DFT results

ordered AuCl0.5Br0.5 (R-3m) was studied in DFT-LDA, where its density of states N(E) averaged over approximately E_F ± 0.2 eV equals 0.365 states/eV per atom, its Fermi-surface average of v_F equals 4.297 10⁵ m/s, its elastic stiffness coefficient c11 equals 89.74 GPa, its elastic stiffness coefficient c12 equals 90.53 GPa, its elastic stiffness coefficient c13 equals 73.69 GPa and its elastic stiffness coefficient c33 equals 67.76 GPa. Within GFN1-xTB (tight binding), GeSi6C (Pm) is found to have a density of states N(E) averaged over approximately E_F ± 0.2 eV of 0.146 states/eV per atom.